| compound | symmetry | method | result |
|---|---|---|---|
| (HF)3(NF3) | R3 | r2SCAN+D4 | density ρ 1.90 g/cm³; decomposition energy (negative if stable) 35 meV atom⁻¹ |
| Cs2F6Hf | Fm-3m | DFT (r2SCAN) | density ρ 4.72 g/cm³; decomposition energy (negative if stable) 32 meV atom⁻¹; E_coh per atom 5.13 eV atom⁻¹ |
| AuKS2 | C2/m | r2SCAN+rVV10 | density ρ 4.60 g/cm³; decomposition energy (negative if stable) 62 meV atom⁻¹; E_coh per atom 3.35 eV atom⁻¹ |
| BaCuScTe3 | Cmcm | r2SCAN+rVV10 | density ρ 6.00 g/cm³; decomposition energy (negative if stable) -28 meV atom⁻¹; E_coh per atom 4.38 eV atom⁻¹ |
| AgPt(CN)3 | Cc | DFT (r2SCAN) | density ρ 3.56 g/cm³; decomposition energy (negative if stable) 321 meV atom⁻¹; E_coh per atom 5.43 eV atom⁻¹ |
| Be2MgO8V2 | P-3 | DFT (r2SCAN) | density ρ 3.15 g/cm³; decomposition energy (negative if stable) 13 meV atom⁻¹; E_coh per atom 5.94 eV atom⁻¹ |
| BeF3Li | R-3 | r2SCAN+rVV10 | density ρ 1.70 g/cm³; decomposition energy (negative if stable) 62 meV atom⁻¹; E_coh per atom 4.98 eV atom⁻¹ |
| ReAlSi | P4/nmm | DFT (r2SCAN) | density ρ 9.89 g/cm³; decomposition energy (negative if stable) -126 meV atom⁻¹; E_coh per atom 5.79 eV atom⁻¹ |